[PBE] tetragonal vanadium niobium carbide VNbC2 (space group #123), fixed ZrNbC2 cell: bulk modulus = 137 GPa
[PET-OMat-S (machine-learned potential)] hexagonal ZrCo6SiGe5 (space group #183): bulk modulus = 173 GPa